Computed values

Task: estimate the Ziman's formula (on r²SCAN's electron-phonon coupling, with PBEsol's spin-orbit correction) result for HfTi3N4 [Pm-3m].
Answer: rise of the phonon-limited resistivity with temperature at 300 K in r2SCAN, with any correction for spin-orbit coupling 0.410 % per K

Q: What does r2SCAN give for TaMo2Be2 [P4/mbm]?
A: The volume is 12.9 Å³ per atom.